{"compound": "cubic tantalum (Ta)", "space_group": "Im-3m", "system": "Ru diffusing by the vacancy mechanism, on Ta's site, paired with a vacancy of Ta", "method": "RPBE on r²SCAN geometries", "remark": "not checked against measurements", "migration barrier in all three dimensions [eV]": 1.77, "highest transition-state energy among the impurity hops, referenced to the ground-state impurity–vacancy complex [eV]": 1.77, "E_b(solute–vacancy), with E_b > 0 for attraction [eV]": 0.26}
{"compound": "α-cristobalite SiO2(101) with 4.9 single silanols per nm²", "system": "etch step (*O)SiF3 + HF(g) → *OH + SiF4(g) (HF breaking the last Si-O back bond), 1.63 nm² cell", "method": "HSE06-D3(BJ)//r²SCAN+rVV10", "remark": "r2SCAN+rVV10 missed its lab check on barriers", "E_act (adsorbed reactants → TS) [eV]": 1.25, "E(TS) − E(separated reactants) [eV]": 0.70, "reverse barrier height measured from the adsorbed product state [eV]": 0.97}
{"compound": "diffusion of subsurface N toward the Ru(0001) surface", "system": "the most weakly bound atom of an adsorbed layer of 5.2 N atoms/nm² (3 per cell), with the others left on the surface, from its most stable site 2.15 to 4.3 Å deep to that up to 2.15 Å deep", "method": "BEEF-vdW on rescaled rev-vdW-DF2 geometries", "remark": "not checked against measurements", "effective barrier for the overall process, ZPE not included [eV]": 1.23}
{"compound": "amorphous In-Ga-Zn oxide (In:Ga:Zn = 3:1:2)", "system": "O atom (bonded to 2 In and 2 Zn; 2.94 Å from the defect) at interstitial H (charge -1; as H on metal; nearest metals In at 1.7 Å, Zn at 2.4 Å, Zn at 2.4 Å, Zn at 2.5 Å and In at 2.8 Å)", "method": "DFT-r2SCAN", "remark": "such values missed their lab check; a learned potential made the glass; usually not the lowest form at this charge", "¹⁷O quadrupole coupling C_Q (eQV_zz/h) [MHz]": 1.41, "electric field gradient asymmetry parameter": 0.36}
{"compound": "amorphous InGaZnO4 of low density (5.53 g/cm³)", "system": "O atom (bonded to 1 In, 1 Ga and 2 Zn at 1.95 to 2.14 Å), defect-free, quenched sample 7", "method": "r²SCAN with semicore states", "remark": "such values missed their lab check; a learned potential made the glass", "¹⁷O quadrupole coupling C_Q (eQV_zz/h) [MHz]": 1.95}
{"compound": "Nb(CH3)2Cl* → Nb(CH3)Cl* + CH3* on Si-terminated NbSi2(10-12)", "method": "optB88-vdW//rev-vdW-DF2", "remark": "this method puts whole depositions too far uphill; the surface itself rearranges", "ΔE of reaction with adsorbates at infinite separation [eV]": -0.65}
{"compound": "cubic indium phosphide (InP)", "space_group": "F-43m", "system": "in shear on (111) along [1-10], other stresses relaxed", "method": "DFT-PBEsol", "remark": "not checked against measurements", "shear strain (engineering) at peak stress [%]": 28}
{"compound": "beta-gallium(III) oxide", "space_group": "C2/m", "system": "N interstitial, net spin 0 μB at charge +3 and 1 μB at charge +2, in a metastable form at charge +3", "method": "DFT-HSE06", "remark": "the same atoms are lower as another defect; such energies were too low in their lab check", "vertical emission energy for radiative capture of an electron by the defect in charge state +3 [eV]": 1.31}
{"compound": "monoclinic HZO (HfZrO4)", "space_group": "P21", "system": "F interstitial, an ordered alloy, with the pure elements as reservoirs", "method": "rev-vdW-DF2 with HSE06 band edges", "remark": "a lower state may be missing; not checked against measurements", "midgap formation energy [eV]": -1.60, "lowest-formation-energy charge state at midgap [e]": -1}
{"compound": "cubic aluminum (Al)", "space_group": "Fm-3m", "system": "free-standing [100] NW (diameter 0.55 nm), 6 atoms per repeat", "method": "PBEsol on rescaled r²SCAN geometries", "remark": "not checked against measurements; partly reconstructed from the ideal cut", "excess energy with respect to bulk at 0 K [eV per atom]": 0.931, "excess energy per unit nominal surface area at 0 K [J/m2]": 1.28}
{"compound": "dissociation of adsorbed CH2NH into CHNH* and H* on Al-terminated RuAl(100)", "method": "harmonic transition-state theory on optB88-vdW//rev-vdW-DF2", "remark": "the same calculation in rev-vdW-DF2 missed its lab check on barriers", "log10 of the rate constant of the forward reaction in s⁻¹ at 200 °C": 7.9, "log10 of the rate constant of the forward reaction in s⁻¹ at 300 °C": 8.8, "log10 of the rate constant of the forward reaction in s⁻¹ at 400 °C": 9.5, "lg(k_rev/s⁻¹) at 300 °C, site-normalised, unit coverages": 9.4, "log10 of the reactive sticking probability at 300 °C": 0.0}
{"compound": "the reaction Al(CH3CH(CH2)CH3)2(acac)* → Al(CH3CH(CH2)CH3)(acac)* + CH3CH(CH2)CH3* on Al/Co-terminated CoAl(110)", "system": "acac: acetylacetonate", "method": "RPBE//rev-vdW-DF2", "remark": "this method puts whole depositions too far uphill; the program warned about an electronic state", "ΔE of reaction with adsorbates at infinite separation [eV]": -0.65}
{"compound": "first transition state in the aqueous cleavage of the Si-O bond of Si(OH)2-O in the ring Si(OH)2O(Si(OH)2O)3 (a cluster model of SiO2) by HF2⁻", "system": "3 further explicit waters, etchant at 1 mol/L, associative path; at this point: Si-F forms and H transfer", "method": "B3LYP-D4/C-PCM", "interatomic distance r(Si-O) for the bond to the departing group [Å]": 1.625, "imaginary frequency (absolute value) [1/cm]": 193, "incipient Si–F bond length [Å]": 2.255, "angle θ between the incipient bond and the bond to the leaving group (LG) [°]": 83}
{"compound": "*CH2CH → *CH2C + *H over Mo(321)", "method": "r²SCAN+rVV10//rev-vdW-DF2", "remark": "the same calculation in rev-vdW-DF2 missed its lab check", "forward barrier E_a,fwd, referenced to the adsorbed reactant [eV]": 0.41}
{"compound": "silicon (Si)", "system": "Au–B complex (Au_Si–B_Si), charge 0, spin 1, about C1 symmetry, nucleus: Si with 4 Si at 2.35 to 2.36 Å, 6.82 Å from the atom with the most spin", "method": "r²SCAN on HSE06 geometries", "remark": "the ground state is unsure; the isotropic part lacks core polarization", "²⁹Si a_iso [MHz]": -13.3, "anisotropic ²⁹Si hyperfine constant b (A∥ = a + 2b) [MHz]": -2.36}
{"compound": "non-crystalline Ti36Al54C10", "system": "melt-quenched, atoms at rest", "method": "r²SCAN + Kubo-Greenwood on PBEsol geometries", "remark": "this method missed its lab check on glasses; some light atoms bonded to each other; a learned potential made the glass", "ρ_res [micro-ohm cm]": 193}
{"compound": "B1 tantalum carbide", "method": "LAK", "remark": "not checked against measurements", "spin-summed Fermi surface area [Å⁻²]": 43.9, "v_F (Fermi-surface average) [×10⁵ m/s]": 10.6, "Fermi-level DOS per atom [states/(eV atom)]": 0.290}
{"compound": "gas-phase reaction e + WO(OH) → W(OH) + O⁺ + 2e", "method": "CCSD(T)//ωB97X-D3(BJ)", "remark": "not checked against measurements; a ground state's spin is unsure", "E_th (thermochemical, 0 K) [eV]": 21.16}
{"compound": "H dissociation step AlH(N(CH3)3)(ad) → Al(N(CH3)3)(ad) + H(ad) on the Al/Sc-terminated Al3Sc(111) slab", "method": "harmonic transition-state theory on rev-vdW-DF2", "remark": "this method missed its lab check on barriers", "log10 of the rate constant of the forward reaction in s⁻¹ at 200 °C": 10.3, "log10 of the rate constant of the forward reaction in s⁻¹ at 300 °C": 10.8, "log10 of the rate constant of the forward reaction in s⁻¹ at 400 °C": 11.2, "lg(k_rev/s⁻¹) at 300 °C, site-normalised, unit coverages": 8.2}
{"compound": "Ni-doped antipolar orthorhombic Pbca Hf0.5Zr0.5O2 with 9.38% Ni on the cation sites and 4.69% charge-compensating O vacancies on the O sites", "system": "stress-free, one quasi-random Zr15Hf14Ni3O61 cell", "method": "HSE06 on r²SCAN+rVV10 geometries", "remark": "not checked against measurements; an electronic state is unsure", "energy relative to the polar orthorhombic Pca2_1 phase [meV per formula unit]": -10.2}
{"compound": "amorphous Si42C10O64 cell representing H-free SiOC with 9 at.% C", "system": "reaction Si-O + HF → Si-F + H-O of one molecule with one Si-O bond, at one 1.63 Å bond picked as typical, with the attacked Si bonded to 4 O, and the leaving O to 2 Si at an angle of 134° to the bond, with the molecule beside it, before it reacts", "method": "r²SCAN+rVV10", "remark": "the glass is a bond-switching model", "Si(attacked)–O(leaving) distance [Å]": 1.64, "distance between the attacked Si and the F of the molecule [Å]": 2.89, "distance d(F–H) between the molecule's F and the H being transferred [Å]": 0.96, "distance d(O–H) between the leaving and transferred atoms [Å]": 2.16}
{"compound": "GaMe3 adsorbed on bare α-Al2O3(0001)", "system": "coverage 0.73 per nm², reacted: split into GaCH3 (on O) and 2 × CH3 (on Al), 2 Ga-C bonds opened", "method": "HSE06-D3//r²SCAN+rVV10", "remark": "not checked against measurements; other products may be lower", "reactive adsorption energy from the gas (negative if exothermic) [eV]": -3.14}
{"compound": "clean Si-Co-Si trilayer-terminated CoSi2(111)", "system": "Cl atom (bonded to Mo) of intact adsorbed MoO2Cl2, coverage 0.91 per nm²", "method": "RPBE ΔSCF on r²SCAN+rVV10 geometries", "remark": "not checked against measurements; partly dissociated, with a bond stretched by over 18%", "ΔE_B(Cl 2p3/2) relative to Mo-bonded Cl in MoO2Cl2 gas with the surface's pre-adsorption work function added [eV]": -4.05}
{"compound": "gaseous RhF5", "method": "ωB97M(2)//PBE0-D3(BJ)", "energy of the broken-symmetry singlet relative to the triplet [kJ/mol]": 24.6, "energy of the quintet relative to the triplet [kJ/mol]": 50.7}
{"compound": "Al on Ga's site with added F near the interface of amorphous Al2O3 on amorphous InGaZnO4", "system": "2.2 Å into the amorphous InGaZnO4 from interface 1", "method": "DFT-HSE06", "remark": "one site in one model; not checked against measurements", "E_b(F) at constant q = 0 (vs. free F atom, E_b > 0 means bound) [eV]": 1.88}
{"compound": "vacuum-separated HfO2 (101) slab containing 4 cation planes and constructed from the non-centrosymmetric orthorhombic structure (space group Pca2_1)", "system": "polar axis c, with 3 H2O taken up on each face and 1 × (H⁺ taken off on the positive face and H⁺ added on the negative face) per 36 Å² cell", "method": "LDA on r²SCAN+rVV10 geometries", "remark": "not checked against measurements; sensitive to the arrangement of H", "E_vac at the face with positive polarisation charge referenced to E_vac at the face with negative polarisation charge [eV]": 0.97}
{"compound": "the gas-phase dissociative ionization e⁻ + CF3CHF → CF3CH + F⁺ + 2 e⁻", "system": "parent molecule: 1,2,2,2-tetrafluoroethyl radical", "method": "CCSD(T)//ωB97X-D3(BJ)", "remark": "not checked against measurements", "E_th (thermochemical, 0 K) [eV]": 22.45}
{"compound": "O-terminated TiN(111) (1 ML of O on the sites of the next N layer, with H on one third of the O atoms)", "system": "surface Ti atom (bonded to 3 O, and to N of the adsorbate; 0.6 Å above the adsorbate-free surface's top heavy atom) beside adsorbed atomic N, coverage 1.08 per nm²", "method": "PBEsol ΔSCF on r²SCAN+rVV10 geometries", "remark": "its lab check passed, but had no case like this; an idealized termination; its calibration, in a metal, may not carry over; a bond of the surface opens", "Ti 2p3/2 binding energy (referenced to the Fermi level, calibrated to one measured line) [eV]": 455.67}
{"compound": "bare Cu(111) slab", "system": "inhibitor layer of benzaldehyde (bound by benzaldehyde → C7H5O* + ½ H2), 1.48 nm² cell", "method": "rev-vdW-DF2//r²SCAN+rVV10", "remark": "r2SCAN+rVV10 missed its lab check on layers' densities and losses; the full layer is unfavourable at 200 °C and 100 Pa; this layer may not form", "saturation coverage, until sites run out or further molecules gain over 0.5 eV less than the first [molecules per nm²]": 4.7}
{"compound": "I atom transfer from adsorbed SiI2N(CH3)2 to the Si-terminated (112) surface of tetragonal WSi2, leaving SiIN(CH3)2*", "method": "rev-vdW-DF2", "remark": "this method missed its lab check", "forward barrier E_a,fwd, referenced to the adsorbed reactant [eV]": 0.04}
{"compound": "neutral B atom interacting with a neutral Hf atom in vacuum", "system": "lowest electronic state found, head-on collision, by centre-of-mass energy", "method": "scalar-relativistic r²SCAN", "remark": "not checked against measurements", "minimum interatomic separation R_min in a collision at 1000 eV [Å]": 0.4117, "minimum interatomic separation R_min in a collision at 3000 eV [Å]": 0.2685}
{"compound": "the gas-phase reaction As(NMe2)3 → As(NMe2)2 + NMe2", "method": "PBE0-D3(BJ)", "remark": "not checked against measurements", "bond dissociation enthalpy at 298 K [kJ mol⁻¹]": 228.0, "ΔrS(298 K, 1 bar) [J/(mol K)]": 210}